According to HSE06, a hafnium substitutional on silver (Hf_{Ag}) in φ-AgIn2 (I4/mcm) (1 out of 8) (remark: doubtful: it includes the strain energy of another functional's geometry) has a ΔE_sub of 0.50 eV.
At the PBEsol level, a palladium substitutional on copper (Pd_{Cu}) in Au2CuIn2Sn (P-4m2) (1 out of 4) shows a ΔE_sub of -0.58 eV.
At the r2SCAN+SOC level, a mercury substitutional on cadmium (Hg_{Cd}) (site 5 of 6) in Cd2SSe (Pmm2) (1 out of 16) (remark: doubtful: it includes the strain energy of another functional's geometry) shows a ΔE_sub of 1.07 eV.
At the r2SCAN level, a cadmium substitutional on gallium (Cd_{Ga}) (site 1 of 3) in FeGa (R-3m) (1 out of 13) shows a ΔE_sub of 2.16 eV.